compound, space group, case, theory, result
FeF3(01-12) at its fivefold site, -, "top Fe atom (originally bonded to 5 F) carrying 1 hfac (the surface has 1 F fewer), 1.33 nm² cell", r2SCAN+rVV10, "Fe Bader charge 2.08 e; net Bader charge of all ligands -0.54 e; Δz(Fe), outward positive 0.18 Å; length of the shortest bond between Fe and a surface atom 1.91 Å; N_b(Fe–surface), remaining 5"
cubic ordered In₀.₂₅Al₀.₇₅P, P4̄3m, "Fe(In) center, ordered alloy", r2SCAN, "net atomic charge of Fe from Bader analysis, defect charge state 0 0.96 e; net atomic charge of Fe from Bader analysis, defect charge state -1 0.82 e"